Simulation summary

Formula	Space group	Case	Functional	Directionally averaged hole effective mass (harmonic mean) [mₑ]	E_strain [meV atom⁻¹]	Uniaxial tensile stress (negative in compression) [GPa]
PbSeO3	P21/m	under uniaxial strain of +0.5% in the [100] direction	rev-vdW-DF2	2.048	0.049	0.314